1. Si-N bond breaking by H2O (H3PO4-assisted, aqueous, Si3N4 cluster model Si(NH2)3-N(SiH3)2), explicit solvation by 3 further H2O, 1 mol dm⁻³ etchant, by an associative mechanism: ωB97M-V/SMD//B3LYP-D4 (remark: this method missed its lab check) electronic energy of the fourth transition state relative to the separated reactants (Si-O forms) -98.3 kJ/mol, electronic energy of the fourth intermediate relative to the separated reactants (adduct) -139.9 kJ/mol, electronic energy of the fifth intermediate relative to the separated reactants (adduct) -173.6 kJ/mol, electronic energy of the sixth transition state relative to the separated reactants (H transfer) -132.1 kJ/mol
2. reaction in which aqueous H2O2 retains its O–O bond while splitting the Ti–N bond of a Ti(OH)3-NHTi(OH)3 cluster mimicking an oxidized titanium nitride surface, extra explicit waters: 3, etchant: 1 M, path: new group binds to the metal first: ωB97M-V/SMD//B3LYP-D4 (remark: this method missed its lab check; includes the metal's uptake of water; the metal may hold too few waters; forms with a further bridge, which can be much lower, were left out) electronic energy of the fourth transition state relative to the separated reactants (Ti-N breaks and H transfer) -99.2 kJ/mol, electronic energy of the product complex relative to the separated reactants -186.2 kJ/mol